{"formula": "Sc₄SiTe₃", "sg": "P2/c", "xc": "DFT (PBEsol)", "density of states N(E) averaged over approximately EF ± 0.4 eV [states/eV per atom]": 0.439}
{"formula": "La₄Zn₂In", "sg": "R3̄m", "xc": "r2SCAN meta-GGA", "formation energy [eV/atom]": -0.3}
{"formula": "Rb₂PdPtO₄", "sg": "Amm2", "case": "(010)-oriented surface, film thickness 12.1 Å", "xc": "DFT (PBEsol)", "E_vac − EF [eV]": 3.7}
{"formula": "Si₇C₃", "sg": "I4̄m2", "xc": "mBEEF", "density of states N(E) averaged over approximately EF ± 0.4 eV [states/eV per atom]": 0.096}
{"formula": "ZrV₄IrGa₂", "sg": "I4/mmm", "xc": "DFT (PBEsol)", "formation energy [eV/atom]": -0.2}
{"formula": "SrAgAl2Si", "sg": "Imm2", "case": "(010) surface, 4.4 Å film", "xc": "HSE12s", "density of states N(E) averaged over approximately EF ± 0.2 eV [states/eV per atom]": 0.204}
{"formula": "GaAlBN₃", "sg": "Cmc2₁", "case": "neutral Al_B defect, vs. pure elements, 24 atoms/cell", "xc": "DFT-LDA", "remark": "doubtful: it includes the strain energy of another functional's geometry", "formation energy E_f [eV]": -0.9}
{"formula": "CrIr₃", "sg": "P6₃/mmc", "case": "(0001)-oriented surface, film thickness 8.5 Å", "xc": "DFT (PBEsol)", "remark": "doubtful", "density of states N(E) averaged over approximately EF ± 0.2 eV [states/eV per atom]": 0.974}